Computed values

Q: What does r²SCAN+rVV10 give for hexagonal Ba1 Sb3 Zn3 (P6_3/m)?
A: The magnitude of the Zn quadrupole coupling constant is 6.96 MHz, the highest ν_NQR(Zn) is 2.00 MHz, the electric field gradient V_zz at Sb is 10.1 ×10²¹ V/m², the quadrupole asymmetry parameter for antimony is 0.31, the magnitude of the Sb quadrupole coupling constant is 132 MHz and the highest ν_NQR(Sb) is 38.9 MHz.

Q: What does r2SCAN meta-GGA give for tetragonal Ir3 Mg1 V2 (P4/mmm)?
A: The magnitude of the V quadrupole coupling constant is 1.00 MHz and the highest ν_NQR(V) is 0.215 MHz.

Q: What does r2SCAN meta-GGA give for KNa2ZnF6 (P21/c)?
A: The magnitude of the Na quadrupole coupling constant is 2.18 MHz, the highest ν_NQR(Na) is 1.25 MHz, the electric field gradient V_zz at Zn is -10.1 ×10²¹ V/m², the quadrupole asymmetry parameter for zinc is 0.72, the magnitude of the Zn quadrupole coupling constant is 29.7 MHz and the highest ν_NQR(Zn) is 8.21 MHz.

Task: estimate the r2SCAN meta-GGA result for Cu2MnSiS4 (Pmn21).
Answer: magnitude of the Mn quadrupole coupling constant 15.3 MHz, highest ν_NQR(Mn) 4.58 MHz, electric field gradient V_zz at Si 0.199 ×10²¹ V/m² and quadrupole asymmetry parameter for silicon 0.47

Q: What does r²SCAN+rVV10 give for tetragonal Ac1 Bi1 Cd1 O1 (P4/nmm)?
A: The magnitude of the Bi quadrupole coupling constant is 258 MHz, the highest ν_NQR(Bi) is 42.9 MHz, the electric field gradient V_zz at O is -0.23 ×10²¹ V/m², the quadrupole asymmetry parameter for oxygen is 0.00, the magnitude of the O quadrupole coupling constant is 0.144 MHz and the highest ν_NQR(O) is 0.043 MHz.

Task: estimate the r²SCAN+rVV10 result for orthorhombic F5 O2 Ru1 (Immm).
Answer: magnitude of the O quadrupole coupling constant 7.82 MHz and highest ν_NQR(O) 2.34 MHz

Q: What does r2SCAN meta-GGA give for HfNb2Ga2 (P4/mbm)?
A: The magnitude of the Nb quadrupole coupling constant is 25.2 MHz, the highest ν_NQR(Nb) is 4.19 MHz, the electric field gradient V_zz at Ga is -2.09 ×10²¹ V/m², the quadrupole asymmetry parameter for gallium is 0.23, the magnitude of the Ga quadrupole coupling constant is 8.66 MHz and the highest ν_NQR(Ga) is 4.37 MHz.

Q: What does r²SCAN+U give for KCuFe(PO4)2 (P21/c)?
A: The magnitude of the Cu quadrupole coupling constant is 92.1 MHz, the highest ν_NQR(Cu) is 50.0 MHz, the electric field gradient V_zz at Fe is 3.15 ×10²¹ V/m² and the quadrupole asymmetry parameter for iron is 0.18.